First-principles data

VASP (LDA) run on Ce:{Y7Ca5}[Al4Hf4](Al11Si1)O48 finished: luminescence energy = 2.654 eV, vibronic bandwidth (300 K) = 218 meV
ΔSCF with PBEsol run on Ce:{Y9Sr3}[Al6Mg2](Si5Al4Ga3)O48 finished: luminescence energy = 2.379 eV